Within hybrid DFT (HSE06), O vacancy with 2 added F atoms near the amorphous HfO$_2$/amorphous InGa$_3$Zn$_2$O$_8$ interface (0.1 Å into the amorphous HfO2 from interface 2) (remark: one site in one model; a metastable level; includes a wider rearrangement of the stack; this method missed its lab check) is found to have a +2/+1 CTL referenced to the VBM of amorphous InGa$_3$Zn$_2$O$_8$ of 1.30 eV and a +1/0 CTL referenced to the VBM of amorphous InGa$_3$Zn$_2$O$_8$ of 1.03 eV.
Within hybrid DFT (HSE06), V_O with added S near the a-Al$_2$O$_3$/a-InGa$_3$Zn$_2$O$_8$ interface (0.3 Å into the amorphous InGa3Zn2O8 from interface 1) (remark: one site in one model; the glass itself may hold the carrier; includes a wider rearrangement of the stack; an unsure charge correction; this method missed its lab check) is found to have a +4/0 CTL referenced to the VBM of amorphous InGa$_3$Zn$_2$O$_8$ of 1.96 eV.